[r²SCAN] Al3LaO7Sr (Cmm2, orthorhombic): modulus of rigidity (G) = 59 GPa, modulus of elasticity in tension = 151 GPa
[r²SCAN] Ir2LaTi2 (I4/mmm, tetragonal): modulus of rigidity (G) = 32 GPa, modulus of elasticity in tension = 89 GPa
[r²SCAN] CuIn2Li2 (R-3m, rhombohedral): modulus of rigidity (G) = 34 GPa, modulus of elasticity in tension = 85 GPa
[r²SCAN] MgMo2O4 (I-4m2, tetragonal): modulus of rigidity (G) = 67 GPa, modulus of elasticity in tension = 177 GPa